PBEsol run on bismuth orthoniobate (space group Pnna), lead on the bismuth site (Pb(Bi)), on 1 of 8 sublattice sites finished: lattice parameter a = 5.703 Å, length of lattice vector b = 11.62 Å, unit cell dimension c = 5.000 Å, doped-site bond distance d_avg, averaged over the 4 nearest neighbours = 2.292 Å, change in cell volume per atom = 0.011 %
PBE run on (110) MoSi2-type Hf2Cu surface, 6.6-Å-thick slab (remark: doubtful: it includes the strain energy of another functional's geometry) finished: surface energy γ = 1.95 J m⁻²